Task: estimate the HSE06 result for O at an interstitial site near the interface between (1-100)-oriented 4H-SiC and its SiO2 overlayer (0.0 Å into 4H-SiC from interface 2, bonded to 1 C + 1 Si at charge +1 and to 2 Si at charge -2) (remark: one site in one model; a metastable level; its rebonding leaves an atom further out short of a bond; its depth differs with its charge; this method missed its lab check; includes rebonding).
Answer: Franck–Condon level for -1 → 0 above the valence band top of 4H-SiC 0.41 eV, reorganization energy in the final charge state, q = -1 → 0 2.70 eV and mass-weighted structural difference between the equilibrium geometries in charge states 0 and -1 19.5 amu^½ Å